First-principles data

Task: estimate the r2SCAN+U result for triclinic NiCr3O6 (P-1).
Answer: mass density 5.34 g/cc and energy relative to competing phases 28 meV/atom

Q: What does r2SCAN+U+rVV10 give for monoclinic NiW2O7 (P21)?
A: The mass density is 8.09 g/cc and the energy relative to competing phases is 101 meV/atom.